Task: estimate the DFT (r2SCAN) result for Cu on Si's site at the Si core of the Lomer edge dislocation in SiC (F-43m) (Burgers vector 1/2⟨110⟩, line along ⟨110⟩, glide plane (001), core structure: 5/7 ring, one defect per 12.3 Å of line) (remark: the crystal between the cell's cores is strongly sheared).
Answer: nearest-neighbor distance of Cu in bulk, q = 0 2.00 Å, net charge on the copper atom from Löwdin population analysis, for the bulk defect with total charge 0 1.11 e, Hirshfeld magnetic moment of Cu in the bulk in charge state 0 0.74 Bohr magnetons and bulk defect relaxation volume (q = 0) 3.1 Å^3